Calculated properties

When rhombohedral Cu$_{4}$Mg$_{3}$MoO$_{8}$ in R$\bar{3}$m, no. 166 is calculated with r2SCAN+U, the volume is 11.6 Å3/atom.
When tetragonal La$_{2}$Cu$_{3}$Al$_{5}$ in P4mm, no. 99 is calculated with r2SCAN meta-GGA, the modulus of elasticity in shear is 53 GPa and the modulus of elasticity is 133 GPa.
We ran PBE0 on Sr2Br3F13 in P-1 and found that its formation energy is -1.91 eV/atom.
When tetragonal Mg$_{4}$Te$_{3}$I$_{2}$ in I$\bar{4}$m2, no. 119 is calculated with r2SCAN+rVV10, the magnetic moment is 0.00 Bohr magnetons per atom.
We ran r2SCAN meta-GGA on trigonal LiOsPt in P3m1, no. 156 and found that its K$_{0}$ is 172 GPa.
When HgCd3GeTe6 in Cc is calculated with HSE06 hybrid DFT, the magnetic moment is 0.00 Bohr magnetons per atom.
We ran r2SCAN, from the optical spectrum on hexagonal Rb$_{2}$Ba$_{2}$O in P6$_{3}$/mmc, no. 194 (wavelength: 633, thickness: 10) and found that its free-carrier plasma energy is 1.79 eV.
We ran r2SCAN meta-GGA on the (112) facet of tetragonal ZnGa$_{2}$SnN$_{4}$ in I$\bar{4}$2m, no. 121 (remark: may be polar) and found that its surface energy per unit area is 2.30 J/m².
When RuAsP in Pmn21 is calculated with r2SCAN meta-GGA, the formation energy is -0.56 eV/atom.
We ran r2SCAN meta-GGA on the (101) facet of monoclinic Ca$_{2}$MgZn$_{4}$ON$_{4}$ in P2$_{1}$/m, no. 11 and found that its surface energy per unit area is 0.94 J/m².
When orthorhombic BeSiO$_{3}$ in Ibam, no. 72 (temperature: 300) is calculated with r2SCAN meta-GGA, the lattice thermal conductivity along the most conductive direction at 300 K (BTE, r2SCAN) is 38.20 W/m-K, the lattice contribution to the thermal conductivity at 300 K (directional average, single isotope per element, r2SCAN + BTE) is 31.53 W/m-K, the four-phonon contribution to the total scattering rate of heat-carrying phonons at 300 K (BTE, r2SCAN) is 9.0 %, the phonon mean free path at 50% cumulative lattice thermal conductivity at 300 K (BTE, r2SCAN) is 96.5 nm, the r2SCAN phonon thermal conductivity in the a direction at 300 K from Boltzmann transport theory is 38.20 W/m-K and the lattice thermal cond. κ$_{latt}$ ∥ b (T = 300 K, r2SCAN, Boltzmann eq.) is 25.88 W/m-K.
When rhombohedral Cs$_{2}$Ni$_{3}$HfTe$_{6}$ in R$\bar{3}$m, no. 166 is calculated with r2SCAN meta-GGA, the calculated density is 5.90 g/cm3, the energy above the convex hull of competing phases is 160 meV/atom and the crystal binding energy relative to isolated atoms is 3.50 eV/atom.
We ran r2SCAN+rVV10 on MgAl2Se4 in I-42m and found that its K$_{0}$ is 43 GPa.
We ran r2SCAN meta-GGA on tetragonal ZrNb$_{7}$ in P4/mmm, no. 123 and found that its formation energy is 0.05 eV/atom.
We ran r2SCAN+rVV10 on monoclinic Bi$_{2}$HgO$_{4}$ in C2/m, no. 12 and found that its K$_{0}$ is 51 GPa.
We ran HSE06 hybrid DFT on orthorhombic BaMg$_{2}$Bi$_{2}$ in Pnma, no. 62 and found that its calculated E$_{g}$^dir is 0.98 eV.